First-principles data

Ta2TcB2 [P4/mbm, tetragonal]; DFT-r2SCAN; volume 11.8 A^3/atom